| Formula | System | Theory | Remark | Shortest bond length Si-Ge [Å] | Longest bond length Si-Ge [Å] | Bond length Si-Br (to the adsorbate) [Å] |
|---|---|---|---|---|---|---|
| bare Si₀.₅Ge₀.₅(100) slab with surface dimers buckled in a p(2 × 2) pattern | surface Si atom (bonded to 3 Ge, and to Br of the adsorbate; 0.5 Å below the adsorbate-free surface's top heavy atom) beside reacted HBr (split into Br (on Si) and H (on Ge)), θ = 0.82 nm⁻² | r2SCAN+rVV10 | one random arrangement of the alloy; other products may be lower | 2.39 | 2.45 | 2.25 |